scalar-relativistic r2SCAN predicts that the As + Ta system (two neutral atoms in free space) (lowest electronic state found, spin-unrestricted) has a ⟨S²⟩ value at R = 0.8 Å of 0.00, a ⟨S²⟩ value at R = 0.9 Å of 0.00, a ⟨S²⟩ value at R = 1 Å of 2.01, a ⟨S²⟩ value at R = 1.1 Å of 2.01, a ⟨S²⟩ value at R = 1.2 Å of 2.37 and a ⟨S²⟩ value at R = 1.3 Å of 6.01.
scalar-relativistic r2SCAN gives the Tc + Au system (two neutral atoms in free space) (lowest electronic state found, classical scattering by the repulsive part of the potential, Tc striking Au at rest, by laboratory energy) (remark: not checked against measurements) a nuclear stopping cross section at 150 eV of 344 eV Å², a nuclear stopping cross section at 449 eV of 682 eV Å², a nuclear stopping cross section at 1497 eV of 1350 eV Å² and a nuclear stopping cross section at 4491 eV of 2280 eV Å².
B3LYP-D4/C-PCM with 12 explicit outer waters gives aqueous-phase [In(SO4)2(H2O)4]− (octahedral, singlet, ligand bound by 2 sulfuryl O; ligand, in any protonation state: sulfate) a mean bond length from In to the ligand's sulfuryl O of 2.163 Å, an average indium–water bond length of 2.207 Å, a nHB donated to outer-shell waters of 4 and a nHB accepted from outer-shell waters of 9.
RPBE gives a substitutional cobalt impurity at the titanium site (Co_Ti) in rock salt titanium nitride in Fm-3m (remark: not checked against measurements) an isotropic elastic dipole (positive for lattice expansion) of -1.1 eV.
r2SCAN-D4/SMD//B3LYP-D4 gives the aqueous oxidation of the Si-H bond of SiHF2-H by HO2⁻ (3 further explicit waters, etchant at 1 mol/L, multistep oxidation) (remark: this method missed its lab check) an effective activation Gibbs energy at 25 °C (maximum rise above the lowest preceding minimum, reactants included) of 78.0 kJ mol⁻¹ and a log10 k (Eyring, per bond, k in s⁻¹, 25 °C, 1 M etchant) of -0.9.
ωB97M-V//ωB97X-D3(BJ) gives the gas-phase dissociation Ir(CO)(PMe3)⁺ → Ir(CO) + PMe3⁺ (remark: not checked against measurements; includes a large, rough spin-orbit shift) a dissociation energy D_0 of 3.29 eV.
transition-state theory on rev-vdW-DF2//r2SCAN+rVV10 gives the reaction Ru(chd)(CO)2* + H2 → RuH(CO)2(chd·H)* (and then RuC8H10O2 leaves to the gas) on amorphous Si3N4 with 4.3 NH2 and 4.3 NH per nm², carrying the product of Ru(chd)(CO)3 → Ru(chd)(CO)2* + CO (1.16 nm² cell, gas at 10 Pa) (remark: not checked against measurements; its edge-sharing tetrahedra may be unusually reactive; one patch of a glass that a learned potential made; the slab has a lower form) a log10(k/s⁻¹) from the adsorbed state at 250 °C of 3.7.
RPBE gives the Nb vacancy on Al/Nb-terminated D022 Al3Nb(112) (ideal cut) (remark: not checked against measurements; uses lower magnetic states in which it wasn't relaxed) an effective formation energy E_f,eff at T = 300 °C, referenced to the stoichiometric bulk of 0.38 eV.
r²SCAN gives an O atom (bonded to 2 In and 2 Zn; 2.74 Å from the defect) at an O vacancy (charge +2; the missing O was bonded to 3 In and 1 Zn; nearest metals In at 2.1 Å, In at 2.2 Å, Zn at 2.4 Å, In at 2.8 Å and Zn at 3.5 Å) in amorphous In-Ga-Zn oxide (In:Ga:Zn = 1:1:2) (remark: such values missed their lab check; a learned potential made the glass; includes a lasting rearrangement of the glass) an electric quadrupole coupling constant C_Q of the O-17 nucleus of -1.54 MHz and an electric-field-gradient (EFG) asymmetry η of 0.35.
r²SCAN gives an O atom (bonded to 2 In and 1 Ga; 3.60 Å from the defect) at interstitial H (charge +1; as a hydroxyl; nearest metals Zn at 2.2 Å, In at 2.5 Å, In at 2.6 Å, In at 2.7 Å and In at 2.9 Å) in amorphous In-Ga-Zn-O (In:Ga:Zn = 10:1:1) (remark: such values missed their lab check; a learned potential made the glass) an electric quadrupole coupling constant C_Q of the O-17 nucleus of 4.09 MHz and an electric-field-gradient (EFG) asymmetry η of 0.17.
RPBE//rev-vdW-DF2 predicts that the reaction Ta(Cp)* → Ta* + (Cp)* on N-terminated ε-TaN(10-11) (remark: the saddle has no imaginary mode on a rigid slab) has an Ea from the adsorbed reactant of 3.67 eV.
HSE06 on r2SCAN geometries predicts that an In atom (bonded to 5 O at 2.05 to 2.20 Å) in amorphous In-Zn-O with In:Zn = 2:1 (defect-free, quenched sample 1) (remark: such values missed their lab check, which had only other elements; a learned potential made the glass) has a ¹¹⁵In NMR quadrupolar coupling parameter C_Q of -224 MHz.
PBEsol gives a periodically ordered alloy containing 1 Sc_Al per 2 Al lattice sites in AlN (aluminum nitride) in P63mc (wurtzite structure, neutral AlScN2 cell of symmetry P3m1, Sc fills whole (0001) planes, in shear on (10-10) along [-12-10], other stresses relaxed) (remark: not checked against measurements; earlier instabilities weren't tested) a theoretical shear strength at the first true-stress peak of 6.73 GPa, a γ_eng at τ_peak of 14 % and a relative change in theoretical shear strength compared with the undoped material of -59.9 %.
r2SCAN-D4//ωB97X-D3(BJ) predicts that the gas-phase dissociation Rh(EtCp)(cod) → Rh(cod) + EtCp (cod: 1,5-cyclooctadiene) (remark: not checked against measurements) has a D_0 of 3.87 eV.
r²SCAN gives rock salt ZnO with Cd on 16.7% of the cation sites (stress-free, one quasi-random Zn40Cd8O48 cell) (remark: not checked against measurements) a lattice parameter a of 4.350 Å.
HSE06 on r2SCAN geometries gives an In atom (bonded to 6 O at 2.10 to 2.50 Å) in amorphous In-Ga oxide (In:Ga = 3:1) (defect-free, quenched sample 3) (remark: such values missed their lab check, which had only other elements; a learned potential made the glass) a ¹¹⁵In NMR quadrupolar coupling parameter C_Q of -194 MHz.
r2SCAN-D4//ωB97X-D3(BJ) predicts that the encounter complex of TiBr4 and HN(CH3)2 in the gas-phase protolysis yielding Ti(N(CH3)2)Br3 and HBr (singlet) (remark: not checked against measurements) has a ΔH_298 with respect to the isolated reactants of -69.5 kJ mol⁻¹.
r2SCAN on HSE06 geometries gives the chromium interstitial (Cr_i) in diamond cubic silicon in Fd-3m (charge +1, spin 5/2, about Td symmetry, nucleus: Si with 4 Si at 2.33 to 2.42 Å and 1 Cr at 2.47 Å, 2.47 Å from the atom with the most spin, mean of 4 alike) a local spin population from Voronoi analysis of 0.108 electrons.
HISS predicts that N on O's site in amorphous In-Zn oxide (In:Zn = 1:2) (at an O site originally bonded to Zn at 1.93 Å, Zn at 2.07 Å, Zn at 2.07 Å, Zn at 2.15 Å, Zn at 2.16 Å, Fermi level at the conduction band minimum, against ½N2 and ½O2) (remark: a learned potential made the glass; not checked against measurements, and a related check on crystals missed; a single hole may be bound too weakly; one site in one model) has an energy of formation for charge state 0 of 4.71 eV.
PBEsol on r2SCAN+rVV10 geometries predicts that a vacuum-separated HfO2 (011) slab containing 8 cation planes and constructed from the non-centrosymmetric orthorhombic structure (space group Pca2_1) (polar axis c, with 3 H2O taken up on each face and 1 × (H⁺ taken off on the positive face and H⁺ added on the negative face) per 37 Å² cell) (remark: not checked against measurements; some molecules are loosely bound and turn easily; sensitive to the arrangement of H) has a vacuum level on the side the polarization points toward minus that on the opposite side of -0.15 eV.
RPBE on rescaled r2SCAN geometries predicts that an extra B atom in amorphous Ta2N (mean over cells, without zero-point energy) (remark: not checked against measurements; an unconverged hop may be higher; for H in metallic glasses such barriers are mostly above the measured ones; a learned potential made the glass) has an activation energy of permeation (per atom, from α-rhombohedral B) of 1.58 eV and an Ea for diffusion of 2.95 eV.
r2SCAN+rVV10 gives anatase TiO2 co-doped with 1 Sc on Ti and 1 Cl on O sites per 8 formula units (lowest arrangement found, stress-free, space group P1, the ideal anatase cell's axes a ≤ b) (remark: not checked against measurements; functionals give different space groups) a lattice parameter a of 3.807 Å, a b lattice parameter of 3.894 Å, a c-axis length of 9.662 Å, a V_cell/Z of 35.81 Å3 and a largest cell-angle deviation Δθ_max from 90° of 0.9 deg.
PBEsol gives rutile TiO2 with 1 Sc for Ti and 1 Ta for Ti in 16 formula units (lowest arrangement found, stress-free, space group Fmm2, the ideal rutile cell's axes a ≤ b, single domain at 0 K and fixed strain) (remark: the same calculation in r2SCAN+rVV10 missed its lab check; functionals disagree on how polar it is; the cell is polar, so this may be a frozen ferroelectric's response; undoped rutile TiO2 comes out much too soft) a large-signal permittivity along b over ±1 MV/cm of 266, a P_ind along b at 1 MV/cm of 23.51 μC/cm² and a stored energy density ∫E dP from 0 to 1 MV/cm along b of 7.05 J/cm³.
DD-PBE0 on HSE06 geometries gives the arsenic-vacancy pair (As_Si–V_Si) in 4H-silicon carbide (4H polytype, charge -1, spin 1, on the quasi-cubic site of Si and the quasi-cubic site of Si, about C1 symmetry, nucleus: Si with 4 C at 1.83 to 1.90 Å, 1.83 Å from the atom with the most spin, the lower in isotropic coupling's size of 2 such) a local spin population from Voronoi analysis of 0.006 electrons.
HSE06-D3(BJ)//r2SCAN+rVV10 gives the reaction Si2H6(g) → SiH3* + SiH3* (dissociative adsorption; the two halves go to facing atoms of two dimer rows) at whichever two nearby dimer atoms give the lowest path (bare Ge and bare Ge) on clean Ge(001)-2×1 with +1.5% in-plane biaxial strain (2.64 nm² cell) (remark: not checked against measurements; other bonds change too; the product isn't quite the equation's) a reaction energy ΔE, separated reactants → product of -0.01 eV.
RPBE on rescaled rev-vdW-DF2 geometries gives Mg in place of one Ni atom 3.8 Å below the Si-terminated NiSi2(111) surface (remark: the same calculation in rev-vdW-DF2 missed its lab check on pure metals; metastable, as a structure with a displaced host atom lies lower) a formation energy of substitutional Mg on the Ni site, referenced to solid Mg and ferromagnetic solid Ni of 3.69 eV.
ωB97M-V//ωB97X-D3(BJ) predicts that the gas-phase dissociation tBu-amd⁻ → (CH3)3CNCNC(CH3)3 + CH3⁻ (parent molecule: the neutral radical of the N,N'-di-tert-butylacetamidinato ligand) (remark: not checked against measurements) has a dissociation energy D_0 of 2.56 eV.
LAK on r2SCAN geometries predicts that P63mc ZnO containing 1.2×10²¹ cm⁻³ of La_Zn substitutional defects (2.78% of Zn sites) (periodic array of neutral dopants, at the undoped r2SCAN lattice, no spin-orbit coupling) (remark: not checked against measurements) has an εF − εc for the undoped host with a jellium background at matched electron concentration of 1.185 eV.
harmonic transition-state theory on r2SCAN+rVV10//rev-vdW-DF2 predicts that the surface reaction CH3CH2CH2CH_ads → CH3CH2CH2C_ads + H_ads on single-crystal Ir(211) (remark: the same calculation in rev-vdW-DF2 missed its lab check on barriers) has a log10(k1/s⁻¹), forward step, T = 200 °C of 11.5, a log10(k1/s⁻¹), forward step, T = 300 °C of 11.8, a log10(k1/s⁻¹), forward step, T = 400 °C of 12.0 and a log10 of the reverse reaction rate per site in s⁻¹ at unit coverages and 300 °C of 5.1.
transition-state theory on r2SCAN+rVV10 gives tricarbonyl(1,3-cyclohexadiene)ruthenium adsorbed on a full inhibitor layer of (dimethylamino)trimethylsilane (bound by SiMe3(NMe2) + H* → SiC3H9* + C2H7N; 2.8 per nm²) on amorphous SiO2 with 4.1 OH/nm² (1.45 nm² cell, gas at 10 Pa) (remark: not checked against measurements; one patch of a glass that a learned potential made; the slab has a lower form; with estimated vibrations) a log10 of the equilibrium fractional coverage by the intact molecule at 250 °C, ignoring reactions of -9.7.
CCSD(T)//ωB97X-D3(BJ) gives TiCl3⁻ formation by electron attachment to gas-phase TiCl4 with loss of a neutral chlorine atom (remark: not checked against measurements; a large triples correction) a thermodynamic threshold (T = 0 K) of 2.00 eV.
r2SCAN+rVV10 gives the reaction Si-N + H2S → Si-SH + H-N of one molecule with one Si-N bond in Si44N62H26 supercell representing amorphous SiN:H with 20 at% H (at one 1.77 Å bond picked as typical, with the attacked Si bonded to 1 H and 3 N, and the leaving N to 3 Si at angles of 106° and 126° to the bond, with the molecule beside it, before it reacts) (remark: the glass is a bond-switching model) a net Bader charge of the silicon atom under attack of 2.98 e, a QTAIM charge of the leaving N atom of -2.30 e, a Bader charge on the S atom of the molecule of 0.00 e and a net Bader charge on the transferring H of -0.01 e.